Relaxed structures from a DFT study of these cases:
- an O vacancy with added S near the interface of amorphous SiO2 on amorphous InGaZnO4
- an O vacancy near the interface of amorphous SiO2 on amorphous InGaZnO4

They can include metastable forms and reference structures, such as a clean host or a free molecule. Learned potentials proposed many of the starting structures, and made any amorphous part.

A periodic cell (Ga20In20O149SSi35Zn20, charge +5, net moment 1 μB), relaxed in HSE06:
245
Lattice="11 0 0 0 11 0 0 0 26.3236" pbc="T T T"
Si 9.301 10.112 0.135
O 7.635 10.086 0.213
O 4.585 10.338 0.174
O 6.653 1.923 0.347
Zn 8.686 2.188 0.536
Zn 0.474 5.791 0.466
O 1.619 7.445 0.528
Ga 6.172 0.19 0.611
O 9.837 0.597 0.568
O 1.907 2.397 0.604
O 4.549 3.737 0.561
O 1.885 10.345 0.699
In 5.357 5.817 0.885
O 9.576 6.033 0.995
O 6.667 7.476 1.095
O 9.993 9.077 1.178
In 0.75 0.886 1.509
Zn 2.918 3.633 1.838
In 8.629 7.577 1.852
Ga 1.024 8.736 1.851
O 9.042 3.299 2.076
O 1.092 4.734 2.112
O 6.041 10.945 2.417
O 4.341 5.541 2.654
Zn 4.663 9.494 2.652
Ga 10.665 3.715 2.767
O 2.766 8.684 2.776
O 0.072 7.557 3.078
O 0.718 10.351 3.083
O 0.346 2.06 3.176
O 6.074 3.086 3.152
O 3.246 2.573 3.422
Zn 7.895 2.689 3.458
Zn 3.635 7.11 3.609
O 8.239 8.668 3.584
Zn 7.543 10.43 3.57
Ga 5.605 4.747 3.749
Zn 0.895 5.937 3.745
In 5.047 1.443 3.8
O 7.124 5.789 3.835
O 8.581 0.98 4.142
O 5.183 8.229 4.126
Ga 2.266 10.089 4.088
O 3.984 10.716 4.106
O 10.398 4.614 4.43
In 10.685 0.724 4.643
In 10.036 8.259 4.729
Zn 6.899 7.579 4.762
O 2.429 6.245 4.895
O 6.559 0.359 5.091
Ga 2.613 2.268 5.093
In 8.504 5.146 5.273
O 1.734 0.675 5.379
O 4.879 4.842 5.469
O 7.417 3.373 5.593
O 2.494 9.1 5.65
Zn 4.704 9.368 5.636
O 10.466 9.966 5.707
O 4.355 2.1 5.834
O 8.623 7.131 5.828
O 0.201 7.064 6.133
O 1.89 3.641 6.183
Zn 10.895 3.782 6.239
Ga 3.171 5.037 6.175
O 10.134 1.98 6.282
In 8.025 1.416 6.355
Ga 1.917 7.563 6.43
Ga 5.724 3.628 6.618
O 6.178 8.14 6.744
In 1.999 10.55 7.239
O 9.456 4.929 7.271
O 3.195 6.501 7.349
O 4.3 10.314 7.284
Ga 4.542 1.14 7.481
O 6.198 2.003 7.513
Ga 10.05 6.753 7.54
O 8.103 10.645 7.536
Zn 9.978 9.952 7.571
Zn 5.3 6.665 7.666
O 6.489 4.981 7.819
Ga 7.503 8.887 7.769
O 3.96 3.99 7.852
O 2.782 1.362 8.118
O 1.628 8.62 8.152
Zn 10.419 1.749 8.292
O 9.204 8.231 8.283
O 0.31 0.045 8.424
Ga 2.397 3.119 8.396
O 8.533 2.371 8.454
Ga 8.054 4.181 8.489
O 0.583 3.333 8.726
O 0.424 6.252 8.863
Ga 6.855 1.601 9.268
O 4.569 7.665 9.298
In 4.8 9.719 9.305
O 5.112 0.795 9.44
In 2.365 7.053 9.363
O 6.832 9.059 9.523
Zn 4.856 4.101 9.652
Ga 10.886 4.739 9.698
O 9.02 4.896 9.925
Zn 0.985 9.638 9.917
O 6.606 3.326 10.063
O 2.887 10.139 10.113
O 3.115 3.084 10.252
O 3.62 5.702 10.519
In 3.219 1.068 10.632
O 7.658 0.741 10.706
In 8.359 9.757 10.688
O 10.365 10.214 10.875
Ga 4.94 6.971 10.963
Ga 8.111 5.692 11.339
O 1.572 7.936 11.293
O 0.615 4.859 11.427
O 6.277 5.903 11.535
Zn 2.57 4.417 11.567
O 9.912 2.286 11.679
In 7.799 2.485 11.778
O 9.135 7.119 11.761
Ga 10.758 0.684 11.912
O 1.514 1.166 12.113
O 4.71 8.348 12.18
O 4.184 0.503 12.408
In 0.152 6.798 12.395
Zn 10.297 3.849 12.626
O 8.061 4.356 12.607
O 7.652 9.502 12.63
O 5.971 2.509 12.914
In 2.779 8.404 13.015
O 3.754 4.644 13.205
In 5.926 4.567 13.271
Si 5.158 1.231 13.514
Zn 8.541 7.95 13.454
Ga 5.839 9.227 13.463
O 1.994 6.512 13.636
O 10.155 10.921 13.55
Zn 8.148 0.085 13.798
O 10.329 5.315 13.816
O 6.209 0.054 13.923
In 2.487 0.695 13.867
O 10.445 8.244 13.851
O 1.491 9.836 13.997
O 8.578 1.976 14.156
Si 2.737 5.24 14.324
Si 10.89 9.699 14.349
O 6.764 7.896 14.392
O 1.703 3.863 14.487
O 4.133 9.251 14.543
O 4.114 1.625 14.666
O 6.202 5.372 15.057
Si 9.744 5.445 15.316
Si 9.403 2.505 15.379
O 8.582 6.552 15.414
Si 6.937 6.705 15.499
S 0.918 3.11 15.655
O 3.351 5.716 15.705
O 1.7 1.696 15.763
O 9.109 4.006 15.787
O 10.378 9.935 15.877
Si 4.11 9.628 16.145
O 0.018 5.741 16.24
O 2.766 10.528 16.427
O 9.832 1.459 16.485
O 5.421 10.47 16.461
O 7.924 10.783 16.631
Si 9.521 10.881 16.875
O 4.329 3.768 17.027
O 6.53 7.207 16.958
O 4.141 8.355 17.104
Si 2.396 0.902 17.191
Si 3.543 5.157 17.228
O 6.218 1.799 17.329
Si 6.514 0.199 17.371
O 2.036 5.013 17.802
Si 0.509 5.576 17.778
O 3.667 1.51 17.908
Si 4.909 2.568 17.927
Si 5.249 7.468 17.912
O 1.177 0.895 18.183
O 4.45 6.092 18.164
O 0.442 7.062 18.385
O 9.943 10.639 18.391
O 10.523 4.525 18.497
O 6.467 10.693 18.89
Si 10.91 0.685 19.184
O 5.837 8.162 19.241
O 10.065 2.042 19.313
O 5.261 3.107 19.395
O 2.526 8.107 19.66
Si 10.299 3.566 19.788
Si 1.06 7.438 19.825
Si 5.862 9.633 19.958
O 4.307 9.919 20.305
O 3.102 4.173 20.412
O 0.437 0.11 20.564
O 9.033 4.087 20.645
O 1.198 6.061 20.636
O 0.124 8.496 20.593
O 0.644 3.524 20.661
Si 4.66 3.885 20.679
O 5.354 5.33 20.924
Si 3.317 8.794 20.907
Si 1.722 4.617 21.104
O 6.667 9.73 21.335
Si 0.657 9.774 21.444
O 4.069 7.614 21.72
O 2.214 9.545 21.815
O 4.835 2.97 21.988
Si 5.031 6.379 22.114
Si 8.726 3.993 22.228
O 7.404 3.131 22.511
O 6.443 7.004 22.551
O 1.87 4.694 22.695
O 6.037 0.861 22.841
O 10.837 9.918 22.796
Si 6.732 10.41 22.819
O 10.046 3.396 22.935
O 8.553 5.463 22.919
O 8.892 8.115 22.875
Si 6.009 2.453 22.965
O 8.314 10.67 23.09
Si 7.891 6.907 23.219
O 4.334 5.523 23.33
Si 9.42 9.555 23.422
Si 2.888 5.012 23.885
O 6.08 9.495 23.963
O 5.652 2.89 24.489
Si 10.48 3.409 24.488
O 0.631 2.29 24.682
O 2.9 3.632 24.758
O 2.339 6.276 24.753
O 7.674 6.913 24.841
O 2.821 9.04 25.036
O 9.683 9.556 25.012
O 2.87 0.856 25.064
O 10.826 4.876 25.129
Si 2.13 2.308 25.308
O 9.059 3.14 25.271
In 6.243 8.378 25.591
In 8.678 5.231 25.676
Si 2.774 7.537 25.67
Si 3.044 10.436 25.859
Si 5.842 3.233 26.045
O 4.343 7.27 26.101
O 6.784 4.563 26.267

A periodic cell (Ga20In20O149SSi35Zn20, charge +6), relaxed in HSE06:
245
Lattice="11 0 0 0 11 0 0 0 26.3236" pbc="T T T"
Si 9.363 10.095 0.124
O 7.699 10.097 0.212
O 4.652 10.295 0.227
O 6.746 1.916 0.349
Zn 8.798 2.099 0.354
O 9.95 0.56 0.53
Zn 0.522 5.788 0.466
O 1.646 7.434 0.487
O 1.988 2.403 0.645
O 4.651 3.708 0.608
Ga 6.24 0.189 0.682
O 1.916 10.325 0.676
In 5.451 5.814 0.945
O 9.623 5.993 1.004
O 6.763 7.452 1.097
O 10.05 9.035 1.136
In 0.856 0.865 1.562
Ga 0.971 8.699 1.824
O 9.14 3.211 1.906
Zn 2.946 3.688 1.868
In 8.72 7.568 1.873
O 1.105 4.745 2.103
Zn 4.516 9.633 2.538
O 6.076 10.991 2.467
Ga 10.693 3.692 2.716
O 4.334 5.563 2.651
O 2.661 8.63 2.769
O 10.959 7.517 3.038
Zn 7.925 2.47 3.108
O 0.583 10.318 3.054
O 0.458 2.088 3.218
O 3.507 0.128 3.328
O 6.179 2.989 3.461
O 3.421 3.007 3.596
Zn 3.659 7.165 3.603
O 8.204 8.652 3.593
Zn 0.852 5.944 3.726
Ga 5.412 4.61 3.817
Zn 7.409 10.395 3.761
In 5.003 1.37 3.934
O 6.939 5.718 3.854
Ga 2.183 10.1 4.003
O 5.12 8.426 4.083
O 8.542 0.975 4.158
O 10.306 4.567 4.356
In 10.591 0.735 4.622
Zn 6.81 7.542 4.647
In 9.994 8.271 4.72
O 2.405 6.264 4.847
Ga 2.505 2.316 5
O 6.205 0.097 5.221
In 8.405 5.08 5.157
O 1.652 0.722 5.336
O 4.79 4.826 5.567
O 2.462 9.178 5.57
Zn 5.044 9.509 5.73
O 10.511 9.956 5.717
O 8.603 7.059 5.782
O 4.169 2.019 5.894
O 7.358 3.494 6.123
Ga 3.032 5.01 6.144
O 0.202 7.097 6.077
O 1.755 3.629 6.167
Zn 10.781 3.697 6.169
In 7.779 1.311 6.253
O 9.966 1.928 6.298
Ga 1.928 7.609 6.317
O 6.148 8.045 6.713
Ga 5.511 3.604 6.786
In 1.812 10.545 7.118
O 9.443 4.901 7.164
O 3.122 6.493 7.3
O 4.164 10.211 7.343
Ga 9.99 6.725 7.417
Ga 4.377 1.032 7.492
Zn 9.862 9.936 7.52
O 8 10.566 7.471
O 6.001 1.914 7.582
Zn 5.2 6.62 7.638
Ga 7.451 8.798 7.755
O 3.772 3.931 7.874
Ga 7.992 4.11 8.139
O 6.244 4.932 8.086
O 1.608 8.645 8.13
O 2.64 1.237 8.237
O 9.162 8.181 8.244
Zn 10.216 1.691 8.279
O 0.183 0 8.435
Ga 2.239 3.023 8.416
O 8.36 2.32 8.539
O 0.434 3.232 8.755
O 0.336 6.164 8.757
In 2.239 6.956 9.241
Ga 6.681 1.575 9.306
O 4.438 7.626 9.302
In 4.703 9.64 9.331
O 4.944 0.667 9.521
O 6.754 8.962 9.497
Zn 4.745 4.107 9.635
Ga 10.725 4.696 9.618
O 8.857 4.823 9.758
Zn 0.81 9.566 9.802
O 2.946 3.025 10.269
O 6.292 3.149 10.265
O 3.488 5.667 10.501
O 2.752 9.96 10.539
In 3.107 1.019 10.638
In 8.262 9.723 10.641
O 7.52 0.659 10.705
Ga 4.828 6.907 10.942
O 10.27 10.161 10.921
O 1.283 7.802 11.073
Ga 8.01 5.611 11.177
O 0.438 4.803 11.397
Zn 2.406 4.387 11.509
O 6.201 5.89 11.511
In 7.641 2.425 11.741
O 9.038 6.998 11.739
O 9.729 2.167 11.867
Ga 10.674 0.623 11.957
O 1.417 1.137 12.211
O 4.614 8.281 12.193
O 4.12 0.501 12.424
In 0.049 6.731 12.389
In 2.599 8.719 12.377
O 8.018 4.321 12.529
Zn 10.103 3.844 12.579
O 7.505 9.437 12.582
O 5.892 2.51 13
O 3.685 4.694 13.145
In 5.87 4.563 13.175
Zn 8.395 7.888 13.347
Si 5.089 1.222 13.54
O 1.96 6.662 13.545
Ga 5.701 9.211 13.469
O 10.026 10.865 13.601
Zn 8.05 0.004 13.709
O 10.299 8.181 13.832
O 6.132 0.035 13.924
In 2.493 0.538 13.869
O 10.318 5.223 13.883
O 1.402 9.757 13.879
Si 2.808 5.501 14.213
O 8.188 1.889 14.347
Si 10.815 9.617 14.306
O 6.656 7.866 14.393
O 4.071 9.467 14.565
O 4.008 1.609 14.683
O 1.816 4.151 14.847
O 6.145 5.298 15.011
Si 9.645 5.404 15.318
O 8.461 6.468 15.436
Si 6.822 6.659 15.469
Si 8.964 2.403 15.564
O 3.527 5.894 15.602
O 9.133 3.931 15.865
O 10.484 9.87 15.884
Si 4.14 9.805 16.145
S 1.375 3.593 16.175
O 10.848 5.86 16.305
O 9.945 1.454 16.369
O 2.218 2.37 16.361
O 5.498 10.57 16.525
O 2.847 10.807 16.499
O 8.052 10.778 16.699
Si 9.664 10.867 16.844
O 6.358 7.123 16.934
O 4.56 3.814 17.006
Si 3.788 5.199 17.023
O 4.1 8.527 17.116
O 6.48 1.867 17.343
O 2.004 4.7 17.281
Si 6.646 0.224 17.413
Si 2.665 1.085 17.465
Si 0.435 5.668 17.762
Si 5.148 7.575 17.909
Si 5.203 2.667 17.989
O 4.248 6.205 18.148
O 4.001 1.577 18.155
O 0.908 7.051 18.328
O 10.171 10.69 18.338
O 1.413 1.025 18.406
O 10.634 4.589 18.578
O 6.577 10.748 18.937
Si 0.037 0.731 19.232
O 5.828 8.231 19.207
O 10.158 2.082 19.286
O 5.584 3.332 19.382
O 2.807 8.118 19.769
Si 10.394 3.571 19.858
Si 1.364 7.425 19.86
Si 5.964 9.675 19.991
O 3.226 4.038 20.282
O 4.444 10.021 20.42
O 0.347 8.459 20.545
O 0.429 0.107 20.626
O 1.42 5.996 20.573
O 0.773 3.497 20.659
Si 4.8 3.951 20.67
O 9.13 4.114 20.675
O 5.286 5.466 20.924
Si 3.481 8.886 21.046
Si 1.911 4.544 21.076
O 6.812 9.696 21.337
Si 0.75 9.76 21.459
O 2.31 9.639 21.842
O 4.188 7.735 21.926
O 4.997 3.017 21.954
Si 5.115 6.44 22.208
Si 8.842 3.991 22.275
O 7.537 3.103 22.528
O 6.577 6.986 22.525
O 2.119 4.647 22.645
O 6.137 0.853 22.797
O 10.933 9.831 22.805
Si 6.842 10.401 22.825
O 10.21 3.414 22.897
O 8.99 8.092 22.851
Si 6.125 2.445 22.97
O 8.655 5.447 22.97
O 8.426 10.668 23.077
Si 7.995 6.902 23.248
O 4.493 5.532 23.415
Si 9.5 9.525 23.424
Si 3.027 5.009 23.921
O 6.19 9.482 23.96
O 5.739 2.865 24.486
Si 10.599 3.423 24.471
O 0.742 2.301 24.694
O 2.424 6.291 24.707
O 2.998 3.641 24.801
O 7.758 6.928 24.856
O 2.914 9.036 25.038
O 9.735 9.519 25.006
O 2.978 0.863 25.105
O 10.919 4.881 25.119
O 9.134 3.149 25.164
Si 2.229 2.309 25.355
In 6.304 8.387 25.627
In 8.743 5.215 25.683
Si 2.841 7.531 25.674
Si 3.109 10.424 25.886
Si 5.92 3.224 26.051
O 4.403 7.251 26.131
O 6.85 4.561 26.251

A periodic cell (Ga20In20O149SSi35Zn20, charge +5, net moment 1 μB), relaxed in HSE06:
245
Lattice="11 0 0 0 11 0 0 0 26.3236" pbc="T T T"
Si 9.337 10.102 0.126
O 7.673 10.103 0.21
O 4.624 10.32 0.228
O 6.714 1.924 0.337
Zn 8.768 2.128 0.39
O 9.918 0.573 0.533
Zn 0.505 5.787 0.465
O 1.635 7.437 0.501
O 1.962 2.405 0.636
O 4.614 3.731 0.6
Ga 6.216 0.198 0.679
O 1.895 10.326 0.684
In 5.432 5.827 0.95
O 9.607 6.007 1
O 6.758 7.46 1.091
O 10.03 9.05 1.145
In 0.825 0.867 1.554
Ga 0.975 8.705 1.835
Zn 2.94 3.663 1.87
In 8.708 7.573 1.881
O 9.13 3.22 1.952
O 1.099 4.745 2.106
O 6.079 10.977 2.466
Zn 4.532 9.625 2.563
Ga 10.696 3.69 2.741
O 4.354 5.578 2.674
O 2.673 8.627 2.783
O 10.973 7.516 3.046
O 0.596 10.315 3.065
O 0.454 2.079 3.218
Zn 7.916 2.49 3.175
O 6.132 2.993 3.319
O 3.529 0.116 3.36
O 3.391 2.996 3.608
Zn 3.673 7.166 3.628
O 8.212 8.642 3.611
Zn 0.876 5.942 3.73
Ga 5.46 4.621 3.81
Zn 7.422 10.392 3.754
In 5.017 1.379 3.937
O 6.981 5.724 3.864
Ga 2.195 10.094 4.018
O 5.134 8.42 4.112
O 8.564 0.962 4.154
O 10.341 4.569 4.391
In 10.611 0.726 4.629
Zn 6.829 7.537 4.674
In 10.008 8.255 4.733
O 2.42 6.256 4.868
Ga 2.527 2.304 5.035
O 6.226 0.096 5.219
In 8.423 5.06 5.197
O 1.665 0.715 5.361
O 4.825 4.82 5.557
O 2.477 9.173 5.59
Zn 5.072 9.522 5.749
O 10.498 9.95 5.718
O 8.635 7.04 5.807
O 4.198 2.005 5.899
O 7.337 3.401 5.908
O 0.224 7.098 6.106
In 7.818 1.306 6.245
O 1.797 3.623 6.228
Zn 10.809 3.702 6.199
Ga 3.08 5.009 6.156
O 10.007 1.929 6.3
Ga 1.951 7.604 6.348
O 6.192 8.061 6.724
Ga 5.605 3.608 6.758
In 1.875 10.548 7.149
O 9.437 4.887 7.211
O 3.159 6.49 7.316
Ga 10.007 6.72 7.439
O 4.199 10.221 7.375
Ga 4.429 1.046 7.514
Zn 9.906 9.937 7.54
O 8.038 10.587 7.5
O 6.058 1.921 7.579
Zn 5.242 6.631 7.644
Ga 7.48 8.822 7.781
O 3.856 3.935 7.88
O 6.359 4.944 8.007
O 1.653 8.648 8.157
O 2.687 1.26 8.253
Zn 10.274 1.7 8.279
Ga 8.047 4.147 8.317
O 9.189 8.187 8.26
O 0.233 0.005 8.44
Ga 2.292 3.051 8.4
O 8.416 2.34 8.527
O 0.486 3.246 8.773
O 0.38 6.178 8.779
Ga 6.747 1.573 9.298
In 2.293 6.973 9.278
O 4.502 7.63 9.293
In 4.733 9.657 9.388
O 4.997 0.696 9.534
O 6.795 8.99 9.524
Zn 4.774 4.075 9.663
Ga 10.813 4.709 9.668
Zn 0.882 9.578 9.845
O 8.941 4.844 9.854
O 6.406 3.202 10.2
O 3.006 3.057 10.277
O 3.557 5.671 10.5
In 3.133 1.047 10.648
O 2.806 9.99 10.552
O 7.571 0.678 10.714
In 8.315 9.734 10.668
Ga 4.897 6.907 10.939
O 10.322 10.191 10.918
O 1.392 7.84 11.132
Ga 8.076 5.645 11.269
O 0.529 4.82 11.424
O 6.258 5.894 11.54
Zn 2.495 4.413 11.557
O 9.762 2.207 11.833
In 7.671 2.449 11.757
O 9.128 7.024 11.778
Ga 10.706 0.662 11.948
O 4.705 8.338 12.113
O 1.435 1.222 12.194
O 4.101 0.53 12.448
In 0.145 6.755 12.435
In 2.701 8.762 12.485
Zn 10.169 3.851 12.596
O 8.051 4.327 12.582
O 7.6 9.434 12.607
O 5.896 2.517 12.957
O 3.775 4.761 13.173
In 5.923 4.577 13.253
Zn 8.498 7.898 13.41
Si 5.12 1.22 13.538
Ga 5.782 9.178 13.453
O 2.018 6.659 13.574
O 10.067 10.922 13.595
Zn 8.088 0.018 13.731
O 10.394 8.238 13.85
O 6.162 0.02 13.872
In 2.471 0.691 13.9
O 10.37 5.234 13.874
O 1.445 9.859 13.904
O 8.194 1.911 14.326
Si 2.845 5.487 14.273
Si 10.86 9.688 14.329
O 6.72 7.827 14.368
O 4.119 9.326 14.496
O 4.096 1.601 14.72
O 1.89 4.008 14.668
O 6.254 5.292 15.082
Si 9.74 5.414 15.338
O 8.582 6.52 15.416
Si 6.934 6.665 15.493
Si 8.92 2.443 15.572
O 3.469 5.865 15.684
S 1.164 3.286 15.788
O 9.098 3.971 15.837
O 1.851 1.9 15.926
O 10.448 9.945 15.889
Si 4.141 9.675 16.085
O 10.998 5.734 16.276
O 9.821 1.483 16.446
O 2.803 10.6 16.415
O 5.452 10.52 16.452
O 7.968 10.774 16.678
O 6.539 7.198 16.946
Si 9.572 10.877 16.873
O 4.378 3.82 17.008
O 4.178 8.416 17.071
Si 3.615 5.231 17.186
Si 2.521 0.931 17.275
O 6.327 1.857 17.27
Si 6.545 0.227 17.369
O 2.08 5.026 17.697
Si 0.55 5.609 17.792
Si 5.018 2.637 17.904
Si 5.271 7.532 17.894
O 3.81 1.536 17.952
O 1.292 0.917 18.249
O 4.46 6.16 18.175
O 0.521 7.091 18.394
O 10.037 10.661 18.377
O 10.611 4.527 18.518
O 6.461 10.785 18.903
Si 10.988 0.691 19.205
O 5.877 8.24 19.205
O 10.14 2.049 19.303
O 5.4 3.184 19.356
O 2.592 8.132 19.683
Si 10.377 3.565 19.808
Si 1.14 7.44 19.847
Si 5.891 9.692 19.963
O 4.339 9.958 20.332
O 3.183 4.131 20.368
O 0.478 0.096 20.584
O 9.101 4.086 20.64
O 1.297 6.03 20.595
O 0.192 8.472 20.633
O 0.731 3.503 20.663
Si 4.752 3.905 20.659
O 5.393 5.369 20.907
Si 3.372 8.816 20.94
Si 1.822 4.592 21.092
O 6.71 9.77 21.329
Si 0.708 9.766 21.477
O 4.127 7.635 21.742
O 2.264 9.555 21.848
O 4.941 2.98 21.957
Si 5.093 6.397 22.123
Si 8.8 3.997 22.231
O 7.494 3.113 22.514
O 6.512 7.02 22.518
O 1.986 4.686 22.677
O 8.948 8.116 22.846
O 10.883 9.925 22.818
Si 6.776 10.417 22.833
O 6.084 0.87 22.876
O 10.15 3.426 22.902
O 8.606 5.468 22.901
Si 6.084 2.466 22.977
O 8.362 10.675 23.084
Si 7.948 6.913 23.209
O 4.423 5.523 23.335
Si 9.457 9.55 23.42
Si 2.974 5.014 23.895
O 6.134 9.475 23.957
O 5.715 2.928 24.487
Si 10.556 3.438 24.466
O 0.7 2.317 24.694
O 2.418 6.288 24.733
O 2.967 3.64 24.776
O 7.723 6.916 24.824
O 2.892 9.039 25.047
O 9.695 9.523 25.006
O 2.933 0.864 25.097
O 10.882 4.9 25.113
O 9.104 3.165 25.189
Si 2.193 2.317 25.341
In 6.296 8.385 25.616
In 8.716 5.237 25.677
Si 2.829 7.535 25.684
Si 3.085 10.432 25.886
Si 5.894 3.243 26.058
O 4.392 7.267 26.142
O 6.836 4.569 26.287
